Simulation summary

DFT-r2SCAN run on CaCu2Si2 (I4/mmm) finished: density = 4.62 g/cm³, energy above competing phases = -35 meV/atom, cohesive energy = 4.27 eV/atom, states at Fermi level = 0.29 per eV per atom
DFT-r2SCAN run on HfRuGe (P-62m) finished: density = 12.04 g/cm³, cohesive energy = 6.31 eV/atom, states at Fermi level = 0.357 per eV per atom
DFT-r2SCAN run on BaYSi4N7 (P63mc) finished: density = 4.62 g/cm³, energy above competing phases = -16 meV/atom, cohesive energy = 5.96 eV/atom; vs measured: density 4.634 g/cm³ (powder, from X-ray cell)
r2SCAN+rVV10 run on PbCuI3 (P63mc) finished: density = 6.12 g/cm³, energy above competing phases = 51 meV/atom, cohesive energy = 2.79 eV/atom